According to r²SCAN, a Zn atom (bonded to 4 O; 3.54 Å from the defect) at an O vacancy (charge 0; the missing O was bonded to 1 In, 1 Ga and 1 Zn; nearest metals Zn at 2.2 Å, In at 2.2 Å, Ga at 2.6 Å, Zn at 3.2 Å and Zn at 3.3 Å) in amorphous InGaZnO4 of low density (5.53 g/cm³) (remark: such values missed their lab check; a learned potential made the glass; it may ionize in a larger cell) has a ⁶⁷Zn NMR quadrupolar coupling parameter C_Q of 29.3 MHz and a η (EFG) of 0.60.